{"compound": "Ti4V4C3N", "space_group": "I4mm", "method": "MACE-MPA-0 (machine-learned potential)", "E_form [eV/atom]": -0.75}
{"compound": "HgPbSn2S3Se", "space_group": "Pm", "method": "SOGGA", "E_form [eV/atom]": -0.36}